compound; space group; method; G [GPa]; Young's modulus of elasticity [GPa]
Sc3AlN2; P6_3/mmc; r2SCAN; 100; 241